Calculated properties

1. In0.3125Ga0.6875As–In0.25Al0.75As heterointerface on In0.9375Ga0.0625P(001): HSE06 + spin-orbit coupling conduction band lineup (In0.25Al0.75As measured from In0.3125Ga0.6875As) 0.756 eV, valence band lineup (In0.3125Ga0.6875As measured from In0.25Al0.75As) 0.392 eV, computed energy gap of In0.3125Ga0.6875As 0.651 eV, computed energy gap of In0.25Al0.75As 1.798 eV
2. In0.8125Al0.1875P/In0.5625Ga0.4375P on In0.5625Ga0.4375P(001): HSE06 + spin-orbit coupling conduction band lineup (In0.5625Ga0.4375P measured from In0.8125Al0.1875P) -0.020 eV, valence band lineup (In0.8125Al0.1875P measured from In0.5625Ga0.4375P) -0.028 eV, computed energy gap of In0.8125Al0.1875P 1.864 eV, computed energy gap of In0.5625Ga0.4375P 1.816 eV